BaZn2Al2 (P4/mmm) | PBEsol | ΔH_f -0.2 eV/atom
monoclinic SnPt₃O₈ (C2/m) | r2SCAN | ΔH_f -0.9 eV/atom
monoclinic Zn₃PI₃ (Pm) | MS-PBEl (remark: doubtful: it includes the strain energy of another functional's geometry) | ΔH_f -0.4 eV/atom
rhombohedral ordered Mg₀.₅Zn₀.₅Se₀.₅Te₀.₅ (R3m), (0001) in-plane biaxial strain of -0.8% | PBEsol | lowest zone-centre optic mode frequency (negative when imaginary) 45.90 cm-1
orthorhombic CaSnS₃ (Pnma) | HSE06 | calculated E_gap 1.5 eV; vs measured: CaSnS3 (orthorhombic, Pnma): band gap 1.72 eV (film)
orthorhombic TiAl₂ (Cmmm), (100)-plane biaxial strain: -3%, cell clamped out of plane | HSE03 | lowest zone-centre optic mode frequency (negative when imaginary) 235.0 cm-1
hcp copper | BEEF-vdW | calculated E_gap 0.0 eV; vs measured: Cu (Fm-3m): band gap 0 eV (a metal, no gap)
tetragonal Sc₂NbZn (P4/mmm) | PBEsol | stiffness matrix element C13 81.35 GPa | stiffness matrix element C33 123.9 GPa | stiffness matrix element C44 63.39 GPa | polycrystalline Poisson's ratio ν (Hill average) 0.310 | longitudinal wave velocity of the polycrystalline aggregate 5.159 km/s | speed of sound (shear waves, polycrystal) 2.709 km/s